At the r2SCAN+rVV10 level, Rb$_{3}$In$_{2}$Sb$_{3}$ (space group Cmcm, No. 63) shows a hull distance of 23 meV per atom, a cohesive energy of 2.52 eV atom⁻¹, a density ρ of 4.83 g/cm^3 and a formation energy per atom including spin-orbit coupling of -0.504 eV atom⁻¹.

According to r2SCAN+rVV10, BaBi$_{3}$ (space group C2/m, No. 12) has an interband contribution to ε$_{2}$ at 0.5 eV of 15, an interband contribution to ε$_{2}$ at 0.75 eV of 12, an interband contribution to ε$_{2}$ at 1 eV of 13, an interband contribution to ε$_{2}$ at 1.25 eV of 15, an interband contribution to ε$_{2}$ at 1.5 eV of 21 and an interband contribution to ε$_{2}$ at 2 eV of 27.

At the r²SCAN level, La$_{3}$IrPd$_{2}$Sn$_{3}$ (space group P$\bar{6}$2m, No. 189) shows a ΔH$_{f}$ of -1.0 eV atom⁻¹.

At the r²SCAN level, Rb2Ba2NpO6 (space group C2/m) shows a μ$_{0M}$ of 0.048 T.

According to r²SCAN, eta-Ta$_{2}$N$_{3}$ has a density ρ of 13.5 g/cm^3.

According to r²SCAN, CaMg$_{8}$ (space group I4/mmm, No. 139) has an electric field gradient V$_{zz}$ at Ca of -0.41 ×10²¹ V/m², an electric field gradient asymmetry η at the calcium nucleus of 0.00, a magnitude of the Ca quadrupole coupling constant of 0.401 MHz and a highest-frequency Ca NQR line of 0.086 MHz.

At the r2SCAN shifted to the HSE06 gap level, Ag3OsBr2F6 (space group C2/m) shows a long-wavelength refractive index of 1.93, an electronic dielectric constant of 3.74, a n at 589 nm of 2.29, a static electronic birefringence of 0.124, a birefringence at 589 nm of 0.484 and a direct optical absorption onset E$_{onset}$ at 1 μm⁻¹ of 2.06 eV.

According to r2SCAN+U, Ca2LaTi2O7 (space group I4/mmm) has a ΔH$_{f}$ of -3.4 eV atom⁻¹.